Calculations on monoclinic Ba2Zn2P3 (space group #12) with r²SCAN+rVV10 yield a cell volume per atom of 24.3 Å³/atom. Calculations on monoclinic LuY15Mo16O48 (space group #8) with r²SCAN+U yield a ΔE_f of -2.96 eV/atom. With the study of a defect (r²SCAN, against HSE06's band edges), we obtain for interstitial H in Ba7SrTi8O24 (space group I4mm) a defect formation energy E_f (E_F at midgap, most favorable chemical potentials) of 0.31 eV. Calculations on rhombohedral Mg3WO6 (space group #148) with a fit to the RPA's screening (on r²SCAN's bands) yield a range-separation parameter of the model dielectric function of 1.38 Å⁻¹. With r2SCAN meta-GGA, we obtain for monoclinic Mn9Co8CuAl18 (space group #12) a largest site-resolved magnetic moment of 2.97 μB, a volume magnetization μ_0M of 0.58 T, a Fermi-level spin polarization magnitude of 20 % and a FM stabilisation energy against the most favourable competing order of 34 meV per magnetic atom. Calculations on tetragonal Cu2Sn (space group #129) with r2SCAN meta-GGA yield a cell volume per atom of 15.7 Å³/atom. With r²SCAN+rVV10, we obtain for hexagonal RbZnAs (space group #187) a ΔE_f of -0.57 eV/atom. Calculations on monoclinic Ge2Sb2Se5 (space group #11) with HSE06 hybrid DFT yield a theoretical electronic band gap of 0.46 eV.